DFT results

When Ga3Ni7 [C2/m] is calculated with PBEsol, the Ni-site bond length averaged over the 14 nearest neighbours is 2.635 Å.